DFT results

When the etch step (*Ge)(*Si)(*SiH)GeH + H2O2(g) → (*Si)(*SiH)GeH(OH) + *Ge(OH) (H2O2 breaking the Ge-Ge back bond) on Si₀.₅Ge₀.₅(100)(2×1) with two H per dimer (one on each atom) (Ge bound before reaction to one H (1.54 Å), two Si (2.40 and 2.46 Å) and another Ge (2.44 Å), of which the 2.44 Å bond breaks, 1.22 nm² in-plane cell) is calculated with r2SCAN+rVV10 (remark: one random arrangement of the alloy), the length of the new Ge-O bond in the product (shorter of two) is 1.81 Å and the length of the new Ge-O bond in the product (longer of two) is 1.84 Å.